Computed values

Q: What does DFT-r2SCAN give for Cr2NiAu3Pd2 (space group Fmmm)?
A: The alloy formation enthalpy from the P4/mmm parent compounds CrAu2Pd and CrNi2Pd is 45.19 meV per atom, the ν_VRH is 0.336, the isotropic aggregate V_P is 4.175 km/s, the S-wave velocity of the polycrystalline material is 2.073 km/s and the θ_D from elastic constants is 278.9 K.